Simulation summary

compound, symmetry, case, method, remark, result
tetragonal Cu5Pt4, I4/mmm, -, PBEsol, -, elastic constant C33 285.5 GPa; elastic constant C44 109.7 GPa; Poisson's ratio (Hill average) 0.357; longitudinal speed of sound in a polycrystal 4.495 km/s; transverse speed of sound in a polycrystal 2.119 km/s; elastic Debye temperature 301.6 K
Sc3In3Ga2N8, C2/m, "P substituting for N (site 5 of 5), 1 in 24", r²SCAN+D3(BJ)-ATM, -, substitution energy 2.54 eV
tetragonal Au2Sc3Mg, P4/mmm, "neutral vacancy on the Sc sublattice (V_Sc) (13-fold site), 54-atom supercell, referenced to the pure elements", HSE06, doubtful: it includes the strain energy of another functional's geometry, formation energy 1.30 eV
Ca2Al7Ga, C222, -, PBEsol, doubtful: the cell and its end members may not have kept one structure, energy of mixing from CaAl4 and CaGa4 in the I4/mmm structure 8.044 meV/atom
tetragonal SnSr2O4, P4_2/ncm, "Bi atom occupying a Sn lattice site (Bi_Sn), substituted fraction x = 1/4", BLYP, doubtful, net spin moment of the cell 0.356 μB; largest spin moment on one atom 0.065 μB
trigonal Sn2NiPd, P-3m1, "(10-10) facet, t_film = 6.9 Å", r2SCAN, doubtful, density of states within about 0.2 eV of the Fermi level 0.485 states/eV per atom
GeSi6C, Amm2, "Sb substituting for Ge, 1 in 4", PET-OMAD-S (machine-learned potential), -, substitution energy 0.89 eV
rhombohedral NiRu5, R32, "Cu atom occupying a Ni lattice site (Cu_Ni), substituted fraction x = 1/4", PBEsol, -, substitution energy 0.55 eV
Ca2Pd3Sb2, C2/m, "(100) surface, 9.9 Å film", r2SCAN, -, surface energy 0.77 J/m²
monoclinic Ir7SbSi10, Pm, intermediate pair, r2SCAN, -, density of states within about 0.4 eV of the Fermi level 0.189 states/eV per atom
tetragonal AuNb8, I4/mmm, "(100) facet, t_film = 14.5 Å", PBEsol, -, work function 3.91 eV
cubic MnSb2, Pa-3, "(001) facet, t_film = 6.5 Å", PBEsol, -, surface energy 0.34 J/m²